| compound | system | theory | remark | soft-mode fraction of the ionic dielectric tensor component ε_ion,cc |
|---|---|---|---|---|
| anatase TiO₂ supercell of 8 formula units with 2 Ti replaced by Al and 1 O vacancy | lowest arrangement found, (101) film at -2% biaxial strain, space group P1, the ideal anatase cell's axes | DFT-LDA | the same calculation in r2SCAN+rVV10 missed its lab check; the anatase cell may be better seen as another phase, as it has trigonal-prismatic sites; the anatase cell is partly reconstructed; functionals give different space groups; for one orientation of the dopants; r2SCAN+rVV10 missed a lab check of how strain shifts anatase's soft mode | 0.10 |